{"formula": "interstitial oxygen in amorphous indium gallium oxide (In:Ga = 3:1)", "case": "at a site where it rests at charge 0 as a peroxide ion, with O bonded to Ga at 2.03 Å, Ga at 2.03 Å, In at 2.22 Å, and O bonded to In at 2.25 Å, In at 2.29 Å", "xc": "HISS", "remark": "a learned potential made the glass; not checked against measurements, and a related check on crystals missed; one site in one model", "trap depth Ec − Et (0/2−) [eV]": 1.26, "trap level Et − Ev (0/2−) [eV]": 2.03}
{"formula": "low-cristobalite SiO2(101) (single-silanol coverage: 4.9 nm⁻²)", "case": "band of the symmetric Ru-C stretch of CH bonded to two C and Ru (one mode per cell) at the reacting site after the step O-H* + Ru(EtCp)(dmpd) → O-Ru(EtCp)* + Hdmpd (dmpd = 2,4-dimethylpentadienyl), simulation cell of 1.6 nm²", "xc": "DFT (PBEsol)", "remark": "not checked against measurements; the product may have lower forms; less sure, as it couples to atoms that were held", "IR intensity per cell from the dynamic dipole normal to the surface [km/mol]": 2.3}
{"formula": "ordered Hf0.5Zr0.5O2", "sg": "Pc", "case": "substitutional Sr on the Hf site (SrHf), defect with net charge -2 in the polar orthorhombic polymorph, (001) planes occupied alternately by hafnium and zirconium", "xc": "r2SCAN meta-GGA", "remark": "such values missed their lab check, which had only other elements; the frozen core may make Hf's shifts 10 to 20% too large", "Hf 4f ΔBE (initial state, defective minus perfect crystal, 2-atom average at 3.6 Å from the defect center) [eV]": -0.37, "initial-state ΔBE(Hf 4f) vs. defect-free crystal (single atom at r = 3.8 Å from defect center) [eV]": -0.43}
{"formula": "am-Ga2O3", "case": "Ga atom (bonded to 5 O; 3.41 Å from the defect) at interstitial H (charge -1; as H on metal; nearest metals Ga at 1.5 Å, Ga at 2.9 Å, Ga at 2.9 Å, Ga at 3.0 Å and Ga at 3.3 Å)", "xc": "HSE06 on r2SCAN geometries", "remark": "such values missed their lab check; a learned potential made the glass; usually not the lowest form at this charge", "⁷¹Ga NMR quadrupolar coupling parameter C_Q [MHz]": 13.1}
{"formula": "substrate-free ZrO2 film with a thickness of 4 cation layers, cut parallel to the (001) plane of the polar Pca21 crystal", "case": "after in-plane cell relaxation, using pre-relaxation areas, no surface passivation, c as polar axis, P+ and P− faces as cut", "xc": "r2SCAN+rVV10", "remark": "not checked against measurements; the film left that phase as it relaxed, and what it became depends on the search", "surface excess energy per unit area relative to the parent crystal, averaged over both sides [J m⁻²]": 1.154, "energy with respect to the bulk monoclinic (P21/c) phase [meV per cation]": 515.2, "vacuum level offset ΔE_vac (positive polar face minus negative polar face) [eV]": 0.00}
{"formula": "the transition state of the gas-phase abstraction MoH2Cp2 + CH3 → MoHCp2 + CH4", "case": "doublet path", "xc": "ωB97X-D3(BJ)", "magnitude of the imaginary wavenumber [cm⁻¹]": 235, "Σq_Hirshfeld (atoms of reactant 1) [e]": 0.01, "sum of atomic spin populations over the first reactant": 0.18}
{"formula": "porous organosilicate glass (SiCOH) with two methyl groups to three Si (modelled as Si27C18O45H54)", "case": "one H2O molecule", "xc": "PBE0-D3(BJ) on r2SCAN+rVV10 geometries", "remark": "the same calculation in r2SCAN+rVV10 missed its lab check on average over such films; the glass is a bond-switching model; in some cells one of the path's saddles is unconfirmed, so the barrier may be too low, or a lower path may be missing", "median of ETS − E_gas for permeation over 5 cells (TS: highest point of the easiest path through the glass, gas: free-gas reference state) [eV]": -0.24, "median diffusion barrier over 5 cells (highest point on the lowest-barrier path through the glass, relative to the lowest-energy site) [eV]": 0.20}
{"formula": "monolayer CuInP2S6 in the CuInP2S6-type structure", "case": "biaxial strain ε = -2%, optimized from a polar starting geometry, P↑", "xc": "DFT (PBEsol)", "remark": "not checked against measurements", "lattice constant a [angstrom]": 5.927, "out-of-plane distance Δz between the two surface atomic planes [angstrom]": 3.39, "out-of-plane polarization P_2D (positive upward) [pC/m]": 3.620, "electrostatic potential step ΔV (upper minus lower vacuum) [V]": 0.409, "mean in-plane 2D stress (positive if tensile) [N/m]": -2.11}